Computed values

When RbThIr3Ge3 (space group P4/nmm) is calculated with r²SCAN+rVV10, the enthalpy of formation is -0.60 eV atom⁻¹.